Simulation summary

ZnCr$_{3}$O(PO$_{4}$)$_{3}$ in P2$_{1}$/m / r2SCAN+U / CBM effective mass 5.20 m_0